| crystal | space group | theory | remark | result | observed |
|---|---|---|---|---|---|
| ScAg4 | I4/m | r2SCAN meta-GGA | - | real dielectric function ε1(633 nm) -5.0; imaginary part of the dielectric function at 633 nm 20 | - |
| La8Po3O8Se | P4/mmm, no. 123 | r2SCAN meta-GGA | - | energy above the convex hull 6 meV/atom; cohesive energy (E_coh) 6.41 eV atom⁻¹; crystallographic density Dx 7.16 g cm⁻³; SOC-corrected formation energy -3.213 eV atom⁻¹ | - |
| LaZnSn | P63/mmc, no. 194 | r2SCAN meta-GGA | metallic, and in good metals electrons carry most of the heat | Wiedemann–Franz estimate of κe at room temperature 13 W/m·K; bulk/shear modulus ratio 1.43; longitudinal speed of sound 4.26 km s⁻¹; shear sound velocity 2.56 km s⁻¹; average speed of sound 2.83 km s⁻¹; θD 284 K; amorphous limit of the lattice thermal conductivity 0.59 W/m·K | - |
| MnAl3 | Pmmn, no. 59 | r2SCAN meta-GGA | - | atomic volume 14.3 Å³ per atom | - |
| Pb3Zn3PoO6(PO4)2 | P321, no. 150 | HSE06 hybrid DFT | - | calculated Eg^dir 3.60 eV; calculated Eg (with SOC) 3.47 eV; calculated lowest direct bandgap including spin-orbit interaction 3.56 eV | - |
| Hf4NiGe4 | C2/m, no. 12 | HSE06 hybrid DFT | - | calculated electronic band gap 0.00 eV | - |
| Ti5CoNi4 | P4/mmm, no. 123 | r2SCAN + spin-orbit coupling | - | spin contribution to the magnetization 0.11 T | - |
| LiFePtO4 | Imma, no. 74 | r2SCAN+U | - | calculated Eg^dir 1.64 eV; calculated Eg (with SOC) 1.64 eV | - |
| LuFeBr | P-3m1, no. 164 | HSE06 hybrid DFT | - | calculated electronic band gap 0.00 eV | - |
| SiO2 | C2/c, no. 15 | r2SCAN meta-GGA | - | formation energy -3.01 eV atom⁻¹ | SiO2 (phase not stated): formation enthalpy = -217.7 kcal/mol (298 K, crystalline) |
| SrMg9Cu3 | C2/m, no. 12 | r2SCAN meta-GGA | metallic, and in good metals electrons carry most of the heat | bulk/shear modulus ratio 1.99; longitudinal speed of sound 4.99 km s⁻¹; shear sound velocity 2.74 km s⁻¹; average speed of sound 3.05 km s⁻¹; θD 331 K; amorphous limit of the lattice thermal conductivity 0.77 W/m·K | - |
| Fr2KYBr6 | Fm-3m, no. 225 | r2SCAN+rVV10 | - | average Bader volume of Fr 48.5 Å^3; average Bader volume of K 19.2 Å^3; average Bader volume of Y 14.3 Å^3; average Bader volume of Br 43.8 Å^3 | - |
| Mg2SnN | R-3m, no. 166 | r2SCAN meta-GGA | - | bandwidth of hyperbolic dispersion 2.30 eV; average interband ε₂ between 800 and 2500 nm 17 | - |
| SrPbSn2Se4 | P2/m | r2SCAN+rVV10 | - | me* along b 0.10 m_e; effective electron mass m*e (∥ [101]) 0.11 m_e; effective electron mass m*e (∥ [10−1]) 0.61 m_e | - |
| La3SiSb | Cmmm, no. 65 | r2SCAN+rVV10 | - | CIE L* 75; CIELAB a* (+ red, − green) -2; CIELAB yellow-blue coordinate b* 3; CIELAB chroma C* 3 | - |
| Mg2VNi9 | P4/mmm | r2SCAN + spin-orbit coupling | - | V orbital moment for magnetization along the c axis -0.003 μB; orbital moment per V atom (M ∥ a) -0.001 μB | - |
| W3MoTe2Se6 | P-6m2, no. 187 | HSE06 hybrid DFT | - | calculated electronic band gap 1.12 eV | - |
| Sc3ZrCo | C2/m, no. 12 | r2SCAN meta-GGA | - | nearest-neighbour bond length d(Zr–Co) 2.33 angstrom; nearest-neighbour bond length d(Sc–Co) 2.38 angstrom | - |
| MnNi4Ga3 | R-3m | r2SCAN meta-GGA | - | density of states at the Fermi energy 0.44 per eV per atom | - |
| AcZnPuO6 | P312 | r2SCAN meta-GGA | - | net spin moment 0.11 μB per atom | - |
| Ba2IrPt3Ge4 | P-4m2, no. 115 | r2SCAN meta-GGA | - | DOS at EF with SOC 0.52 per eV per atom | - |
| La2Ag3Al5 | P-4m2, no. 115 | r2SCAN meta-GGA | - | nearest-neighbour bond length d(Ag–Al) 2.52 angstrom; NN Al–Al separation 2.67 angstrom; NN Ag–Ag separation 2.70 angstrom; nearest-neighbour bond length d(La–Al) 3.31 angstrom | - |
| Hf5Ti5Sn6 | Amm2 | r2SCAN meta-GGA | - | plasma energy ħω_p 2.14 eV; root-mean-square Fermi velocity 2.48 ×10⁵ m/s; figure of merit ρ0λ 28.3 ×10⁻¹⁶ Ω m²; smallest principal plasma frequency 1.81 eV; plasma frequency along the direction where it is highest 2.67 eV; electrical resistivity times electron mean free path (ρ·λ) for transport along the best axis 19.9 ×10⁻¹⁶ Ω m² | - |
| CuMoF6 | P-1, no. 2 | r2SCAN+U | - | electron band mass 11.00 m_e | - |